{"formula": "zinc-blende aluminum antimonide", "case": "P_Al center, charge state q = 0", "xc": "DFT (r2SCAN)", "P–Sb distance to the 3 nearest Sb neighbors [Å]": 2.72, "P–Sb stretching force constant for the 3 nearest Sb neighbors [eV/Å²]": 2.9, "d(P–Sb) for the 4th nearest Sb atom [Å]": 2.74, "P–Sb stretching force constant for the 4th nearest Sb atom [eV/Å²]": 2.7}
{"formula": "zinc-blende gallium antimonide", "sg": "No. 216", "case": "P_Ga center, charge state q = 0", "xc": "DFT (PBEsol)", "remark": "rough, as its electronic state depends on the k-points", "P–Sb distance to the 4 nearest Sb neighbors [Å]": 2.67}